Calculated properties

MEAM (force field) predicts that Fe7Al (I4/mmm) (+3.6% biaxial strain in the (001) plane, other dimensions held) has a strain energy per atom of 30.73 meV per atom and an average in-plane stress (σxx + σyy)/2 (tensile > 0) of 10.56 GPa. GGA-PBEsol gives orthorhombic SnAg2SrS4 (I222, #23) (uniaxial strain ∥ [010]: -2.4%, transverse dimensions constant) a strain energy per atom of 2.782 meV per atom and a stress along the uniaxial loading direction (positive for tension) of -1.509 GPa. r²SCAN predicts that MgPbSn2Se4 (P2/m) (+1.8% shear strain between [100] and [010]) has a strain energy per atom of 0.744 meV per atom and a shear stress component of 0.505 GPa. PET-OMat-S (machine-learned potential) predicts that tetragonal Cu2Ca3O4Cl2 (I4/mmm, #139) (+2% biaxial strain in (100), no Poisson relaxation) has a strain energy per atom of 4.899 meV per atom and an average in-plane stress (σxx + σyy)/2 (tensile > 0) of 2.531 GPa.